Crystal	Symmetry	Functional	Theoretical energy band gap [eV]
tetragonal CsRb2NbTe4	I-42m	HSE06	1.74
cubic LaPd4Bi	F-43m	HSE06	0.00
HgV2(P2O7)2	P-1	HSE06	2.52
hexagonal Mg3Ir	P63cm	r2SCAN	0.00